Simulation summary

When an O atom (neighbours Ga at 1.96 Å (which has 4 O), In at 2.12 Å (5 O), Zn at 2.16 Å (4 O), In at 2.23 Å (5 O); 2.07 Å from the defect) at an O vacancy holding one H (charge -1; as H on metal; the missing O was bonded to 1 In, 2 Ga and 1 Zn; nearest metals Ga at 1.8 Å, Ga at 2.1 Å, In at 2.3 Å, Zn at 2.4 Å and In at 3.7 Å) in amorphous InGaZnO4 is calculated with HSE06 ΔSCF on r2SCAN geometries (remark: not checked against measurements; a learned potential made the glass; metals trap two of the electrons, and in HSE06 such forms are almost never as stable as charge +1; without the cell's charged background, about 0.2 eV higher per unit of positive charge), the O 1s binding energy relative to the average for oxygen in the defect-free film is 0.67 eV. We ran r2SCAN ΔSCF on an O atom (of a hydroxyl; neighbours Ga at 1.94 Å (which has 5 O), Ga at 1.97 Å (5 O); H at 0.968 Å; 0.97 Å from the defect) at interstitial H (charge +1; as a hydroxyl; nearest metals Ga at 2.4 Å, Ga at 2.5 Å, Ga at 3.0 Å, Ga at 3.3 Å and Ga at 3.4 Å) in amorphous-phase Ga2O3 (remark: a learned potential made the glass; without the cell's charged background, about 0.2 eV higher per unit of positive charge) and found that its O 1s binding energy relative to the average for oxygen in the defect-free film is 1.75 eV. When an O atom (bonded to 2 Si at 1.62 to 1.63 Å with an angle of 124°; 3.0 Å into the amorphous HfSiO4 from the interface) in a stack of HfSiO4 on Si(001) is calculated with r2SCAN ΔSCF on HSE06 geometries (remark: atoms' shifts narrowly missed their lab check; one small model of the interface), the O 1s CLS vs. mean BE inside a-HfSiO4 is 0.57 eV. We ran r2SCAN ΔSCF on HSE06 geometries on an O atom (bonded to 2 Si at 1.61 to 1.68 Å with an angle of 131°; 3.1 Å from the defect's centre; 1.4 Å into the amorphous SiO2 from the interface) at a Si dangling bond (backed by three Si, a centre of the Pb family) (charge -1; 0.7 Å into the Si from the interface) in a stack of SiO2 on Si(001) under 1.5% biaxial tension (remark: atoms' shifts narrowly missed their lab check; one small model of the interface) and found that its XPS binding-energy shift of O 1s from the same atom's defect-free value is -0.70 eV. When B on Ge's site in α-quartz GeO2 in P3121 (charge -1, atom: O with 1 B at 1.48 Å and 1 Ge at 1.72 Å, 1.5 Å from the defect) is calculated with HSE06 ΔSCF on r2SCAN geometries (remark: such values missed their lab check), the O 1s BE shift vs. pristine crystal is -1.51 eV. When an O atom (bonded to 1 H at 0.97 Å, 1 Ti at 2.06 Å and 1 Zr at 2.12 Å; bonded to the added H; 1.9 Å into the monoclinic ZrO2(010) from the electrode's outer plane) at interstitial H (2.0 Å into the monoclinic ZrO2(010) from the electrode's outer plane) in a stack of monoclinic ZrO2(010) sandwiched between TiN(001) electrodes with an excess of 5.5 O atoms/nm² is calculated with LAK ΔSCF on r2SCAN geometries (remark: atoms' shifts narrowly missed their lab check; one small model of the interface; the shift's zero is unsure by a few tenths of an eV), the O 1s CLS vs. the average BE 3–5.5 Å from the metal in defect-free m-ZrO2(010) is 1.39 eV. We ran r2SCAN ΔSCF on r2SCAN+rVV10 geometries on an O atom (in O2; bonded to O, and to C of the surface; accepting an H bond from O) of reacted O2 (turned into CH3O2 (with CH3 from the slab, on Si)) on α-cristobalite SiO2(101) with 2.4 OSiMe3 and 2.4 OH per nm² (coverage 0.61 per nm²) (remark: not checked against measurements; one of several forms of this termination; other products may be lower; less sure, as electrons probably drifted into a level that the hole pulls down) and found that its XPS chemical shift of O 1s vs. O bonded to 2 H in H2O(g) is -0.90 eV and its final-state contribution to the O 1s core-level shift relative to O bonded to 2 H in gas-phase H2O is -3.01 eV. When an O atom (bonded to 5 Hf at 2.14 to 2.74 Å; 3.2 Å into the amorphous HfO2 from the interface at the N face (000-1) of GaN) in a stack of GaN(0001)–HfO2 interface structure is calculated with PBEsol ΔSCF on HSE06 geometries (remark: atoms' shifts narrowly missed their lab check; one small model of the interface), the O 1s CLS vs. mean BE inside a-HfO2 is -0.22 eV, the O 1s binding energy shift without final-state screening, measured from the average line inside the amorphous HfO2 is 0.08 eV and the final-state term of ΔEB(O 1s) relative to the mean line inside the a-HfO2 is -0.30 eV.